DFT results

The halfway point of 1/2[1-11] slip on the (110) plane of molybdenum (space group Im-3m) (short repeat cell) was studied in PBEsol on r2SCAN geometries (remark: not checked against measurements), where its generalized stacking fault energy equals 1492 mJ/m².

the GSF configuration at 50% of the 1/6[11-2] slip vector on (111) in a chemically disordered fcc Al0.917Ge0.083 alloy (in the absence of segregation) was studied in r2SCAN (remark: not checked against measurements), where its GSFE equals 163 mJ/m².

Within r2SCAN, a body-centered cubic W0.75Re0.25 random alloy midway through 1/2[1-11] slip on the (110) plane (in the absence of segregation) (remark: not checked against measurements) is found to have a GSFE of 1498 mJ/m².

Within RPBE on r2SCAN geometries, the midpoint of the slip by 1/2[1-11] on (110) in a random bcc Mo0.75Ti0.25 alloy (without segregation) (remark: not checked against measurements) is found to have a GSFE of 1187 mJ/m².